When Co2FeSi (cobalt iron silicide) (Fm-3m, #225) is calculated with GGA-PBE (remark: doubtful), the DOS within ~0.4 eV of EF is 0.731 states/eV per atom and the spin polarization near the Fermi level is -46.19 %.
We ran r²SCAN on intermetallic Pt2AgZn (P4/mmm, #123) and found that its DOS within ~0.2 eV of EF is 0.317 states/eV per atom and its mean Fermi velocity ⟨vF⟩ is 9.794 10⁵ m/s.
When the (11-20) surface of PbSiGe2 (R3m) (6.3 Å film) is calculated with GGA-PBEsol, the E_surf is 0.7 J/m².
We ran RPBE on the intermetallic HfNi3 (0001) surface (P6_3/mmc, #194) (film 8.6 angstroms in thickness) and found that its work function Φ is 4.2 eV.
We ran GGA-PBEsol on a N substitutional on O (site 2 of 3) in Zr3GeO8 (Cmmm, #65) (substituted fraction x = 1/16) and found that its a is 6.704 Å, its lattice constant b is 6.772 Å, its c lattice constant is 6.340 Å, its average of the 3 shortest interatomic distances from the doping site is 2.109 Å and its atomic volume change ΔΩ/Ω0 is 0.966 %.
We ran GGA-PBE on a (111) film of Ag (about 7 Å thick, with Pt for the outermost Ag) and found that its mean NN distance is 2.863 Å, its vertical height h between the lowest and highest atoms is 4.619 Å and its shortest interatomic distance between a substituted site and the remainder of the film is 2.863 Å.
When the (010) surface of LiNb2O5 (lithium niobium oxide) (Pmmn, #59) (film 12.1 angstroms in thickness) is calculated with GGA-PBE (remark: doubtful: it includes the strain energy of another functional's geometry), the E_surf is 0.5 J/m².
We ran GGA-PBEsol on the (100) surface of TiWGe2Si2 (C2) (6.2 Å film) and found that its mean NN distance is 2.538 Å, its geometric slab thickness excluding atomic radii is 4.610 Å and its minimum interatomic distance is 2.438 Å.
When the (100) surface of AlPO4 (I-4) (10.1 Å film) is calculated with GGA-PBEsol, the electron affinity (EA) is 4.5 eV.
When the intermetallic AuCu2Sn (100) surface (Ama2, #40) (film 4.3 angstroms in thickness) is calculated with GGA-PBEsol, the work function Φ is 4.6 eV.
When a neutral interstitial Li atom in Ba2OI2 (Ibam, #72) (supercell size: 30 atoms, reference: pure elements) is calculated with LDA, the E_f is 1.0 eV.
When CsAlO2 (cesium aluminum oxide) (Fd-3m, #227) is calculated with HSE, the theoretical maximum gap around the Fermi energy is 6.163 eV and the theoretical E_gap (HOMO-LUMO) is 6.163 eV.
When the (001) surface of HfZr2N3 (hafnium zirconium nitride) (I4/mmm, #139) (film 20.6 angstroms in thickness) is calculated with WC (remark: doubtful: it includes the strain energy of another functional's geometry), the E_surf is 1.7 J/m².
When a neutral Re vacancy in ReAg2Cl6 (R-3) (36-atom cell, from the pure elements) is calculated with GGA-PBEsol (remark: not the ground state; doubtful: it includes the strain energy of another functional's geometry), the E_f is 1.3 eV.
We ran GGA-PBE on P substituting for Sn (next to 4 Si) in Si3GeSn2 (P3m1) (25% P) (remark: doubtful) and found that its DOS within ~0.4 eV of EF is 0.157 states/eV per atom.
We ran HSEsol on the Hg2ZnSeTe2 (100) surface (Imm2, #44) (film 8.8 angstroms in thickness) and found that its theoretical E_gap is 1.4 eV.